{"compound": "Mo₄As₇P", "space_group": "P3m1", "method": "SCAN", "remark": "doubtful: it includes the strain energy of another functional's geometry", "energy of mixing from MoAs2 and MoP2 in the P-6m2 structure [meV/atom]": 6.646}